Calculated properties

compound  symmetry  system  functional  remark  result
Rb₈Na₄Bi₃As  Imm2, No. 44  -  PBEsol  -  transverse speed of sound in a polycrystal 1.410 km/s; elastic Debye temperature 135.7 K
(100) Au₄In surface  I4/m, No. 87  13.2-Å-thick slab  PBEsol  -  calculated band gap 0.00 eV
zinc-blende CdS  F-43m  Cr substituting for Cd, 1 in 16  r2SCAN  -  net spin moment of the cell 4 μB; largest spin moment on one atom 3.513 μB
(101̄0) Fe surface  P6/mmm, No. 191  4.5-Å-thick slab  PBEsol  -  mean distance to the nearest neighbour 2.377 Å; distance between the film's outermost nuclei 3.462 Å
Mg₇Au₂In  I4/mmm, No. 139  neutral Mg vacancy defect (2-fold site), 50-atom simulation cell  r2SCAN  doubtful: a label or description may not fit the structure that was computed  density of states within about 0.4 eV of the Fermi level 0.367 states/eV per atom
Zr8In2C3N3  P-3m1  -  LDA  -  density of states within about 0.4 eV of the Fermi level 0.276 states/eV per atom
RuPd2NiGe2  P42/nmc  (001) surface, 19.1 Å film  PBEsol  -  surface energy 1.42 J/m2
Zr₄N₄BrClI₂  Fmm2, No. 42  -  MACE-MPA-0+D3(BJ) (machine-learned potential)  -  volume 22.6 Å³/atom
Ga2Al3SbP4  Cm  -  PBEsol+D3(BJ)  doubtful: it includes the strain energy of another functional's geometry  formation energy -0.35 eV/atom
Ge₃Sb₂Se₂Te₄  Cm, No. 8  neutral antisite Se on the Sb sublattice (site 2 of 2), 33-atom simulation cell  r2SCAN+rVV10  -  mean outward shift of the defect site's first shell of neighbours 0.044 Å; largest shift of a host atom 0.360 Å
MgPd₂Zn  I4/mmm, No. 139  neutral antisite Mg on the Zn sublattice, 32-atom cell, chemical potentials of the pure elements  PBEsol  -  formation energy -0.14 eV
V₃GaN  Cmcm, No. 63  neutral vanadium vacancy defect (site 2 of 2), 30-atom simulation cell  PBEsol  -  density of states within about 0.4 eV of the Fermi level 0.746 states/eV per atom
Co₃Ni₂Ag₃  Cmmm, No. 65  -  r2SCAN  -  density of states within about 0.4 eV of the Fermi level 0.741 states/eV per atom; spin polarisation near the Fermi level -62.96 %; largest spin moment on one atom 2.065 μB; orbital moment of the most magnetic element 0.080 μB
Ga5AlAs5Sb  Pm  neutral O interstitial, 24-atom cell, from the pure elements  PBEsol  -  formation energy -1.71 eV
In₂Ga₂S₃Se₃  R3, No. 146  neutral interstitial Cu atom, 40-atom cell, chemical potentials of the pure elements  PET-OMAD-S (machine-learned potential)  -  formation energy 0.26 eV
(110) Ag₃In₂Sn₂ surface  C2/m, No. 12  9.0-Å-thick slab  OFR2  doubtful: it includes the strain energy of another functional's geometry  surface energy 0.47 J/m2